DFT results

formula	case	functional	remark	Ru 3d5/2 XPS peak position on a Fermi-referenced binding-energy scale calibrated with one measured line [eV]	ΔBE(Ru 3d5/2) vs. the substrate peak [eV]	initial-state Ru 3d5/2 chemical shift referenced to the substrate signal [eV]	Ru 3d5/2 XPS shift due to final-state effects, measured from the substrate's own peak [eV]
bare Ru(0001)	surface Ru atom (bonded to 9 Ru, and to Cl of the adsorbate; level with the adsorbate-free surface's top heavy atom; one of 6 alike) beside reacted WCl5 (split into Cl3W (on Ru) and 2 × Cl (on Ru)), coverage 0.99 per nm²	r²SCAN ΔSCF on r²SCAN+rVV10 geometries	its lab check passed, but had no case like this; other products may be lower	279.67	-0.32	-0.27	-0.05